a-InGaZnO (In:Ga:Zn = 2:1:2), H atom (neighbours Zn at 1.70 Å (which has 3 O), In at 1.81 Å (5 O), In at 2.44 Å (5 O); nearest O at 2.39 and 2.44 Å) at interstitial H (charge -1; as H on metal; nearest metals Zn at 1.7 Å, In at 1.8 Å, In at 2.4 Å, In at 3.1 Å and Zn at 3.6 Å) by HSE06 on r²SCAN geometries (remark: such values missed their lab check, which had only other elements; a learned potential made the glass; usually not the lowest form at this charge) -> ²H quadrupole coupling C_Q (eQV_zz/h) 0.063 MHz, asymmetry parameter of the nuclear quadrupole interaction 0.50
gaseous GeClBr3, name: tribromochlorogermane by CCSD(T)//ωB97X-D3(BJ) (remark: not checked against measurements) -> IE_ad 10.47 eV, vertical electron affinity 1.06 eV, adiabatic electron affinity (AEA) 2.10 eV, anion vertical detachment energy 3.33 eV
methylated a-SiO2 slab modeling SiOCH, bearing 2.8 Si-CH3 groups and 1.4 OH groups per nm², reaction [C5H9O2]* + Ru(EtCp)2 → EtCp* + [C5H9O2]Ru(EtCp) (Ru(EtCp)2 = bis(ethylcyclopentadienyl)ruthenium) at a full inhibitor layer of pivalic acid (bound by tBuCOOH + OH* → C5H9O2* + H2O; 0.7 per nm²), 1.45 nm² of surface per supercell by optB88-vdW//r²SCAN+rVV10 (remark: not checked against measurements; one patch of a glass that a learned potential made; the slab may have a lower form) -> E(separated products) − E(separated reactants) 2.63 eV
unmodified ruthenium (0001), ordered monolayer of the amine C6H7N (R-NH2 → RNH2*, R = phenyl), grafting density 4.54 molecules/nm², 2 per simulation cell by optB88-vdW on rev-vdW-DF2 geometries (remark: not checked against measurements; noisy by about 0.05 eV) -> work function of the bare surface 5.32 eV
gaseous CdBr, name: cadmium monobromide by ωB97M-V//ωB97X-D3(BJ) -> Cd 5s component of the MO emptied upon vertical ionization 63 %, Br 4p component of the MO emptied upon vertical ionization 26 %, fraction of the orbital vacated by vertical ionization not spanned by the occupied free-atom shells 10 %, r_rms of the orbital vacated on vertical ionisation 2.0 Å
amorphous In-Ga-Zn oxide (In:Ga:Zn = 2:1:1), In atom (bonded to 6 O at 2.08 to 2.36 Å), defect-free, quenched sample 1 by HSE06 on r²SCAN geometries (remark: such values missed their lab check, which had only other elements; a learned potential made the glass) -> nuclear quadrupole interaction constant C_Q(¹¹⁵In) 285 MHz
Y-doped wurtzite GaN with Y on 8.33% of cation sites, uniform switching path through layered-hexagonal, (0001) film, ε_biax = +2%, one quasirandom Ga44Y4N48 cell by r²SCAN+rVV10 -> V/N_cation at the transition state 22.96 Å^3, c/a ratio at the transition state 1.481, calculated VBM–CBM gap (at the transition state) 1.95 eV
amorphous InGaZnO4 cooled from the melt at 270 K/ps, O atom (bonded to 1 In, 1 Ga and 1 Zn at 1.80 to 2.25 Å), defect-free, melt-quenched sample 4 by r²SCAN with semicore states (remark: such values missed their lab check; a learned potential made the glass; the sign means little, as η is near 1) -> electric quadrupole coupling constant C_Q of the O-17 nucleus 4.28 MHz